Q: What does rev-vdW-DF2 give for an ordered monolayer of the alcohol C12H26O (R-OH → RO* + H*, R = dodecyl, H* on a surface anion) on clean (1-102) facet of α-phase Al2O3 (1-molecule cell, 4.11 molecules/nm²) (remark: this kind of calculation missed its lab check)?
A: The adlayer thickness from the outermost atom of the uncoated surface to that of the adsorbates, disregarding hydrogen is 12.2 Å.